Computed values

Formula, System, Functional, Remark, Reaction energy (electronic) [eV], Reaction Gibbs energy at 200 °C with all gaseous species at partial pressures of 1 bar [eV], Reaction Gibbs energy at 300 °C with all gaseous species at partial pressures of 1 bar [eV], Reaction Gibbs energy at 400 °C with all gaseous species at partial pressures of 1 bar [eV]
reaction IrH(PF3)4(g) + 1/2 N2H4(g) → Ir(s) + 4 PF3(g) + NH3(g), -, r²SCAN+rVV10//rev-vdW-DF2, "this method missed its lab check, putting depositions too far uphill", 2.02, -0.85, -1.40, -1.94
the reaction Pt(CH3)2(CO)2(g) + 1/2 Si2H6(g) → PtSi(s) + 2 CO(g) + 3/2 H2(g) + 2 CH3(g), -, optB88-vdW//rev-vdW-DF2, "this method missed its lab check, putting depositions too far uphill", 2.60, -0.22, -0.73, -1.23
reaction Sc(N(CH3)2)3(g) + 3/2 [AlI3]2(g) + 3 H2(g) → Al3Sc(s) + 3 HCN(g) + 3 CH4(g) + 9 HI(g), -, optB88-vdW//rev-vdW-DF2, "this method missed its lab check, putting depositions too far uphill", 13.22, 5.79, 4.45, 3.13
the reaction Ru(C2H5)Cp(CO)2(g) + 2/5 chd(g) → Ru(s) + 14/15 C6H6(g) + 19/10 C2H4(g) + 2 CO(g), "chd: 1,3-cyclohexadiene", optB88-vdW//rev-vdW-DF2, "this method missed its lab check, putting depositions too far uphill", 1.97, -0.68, -1.18, -1.67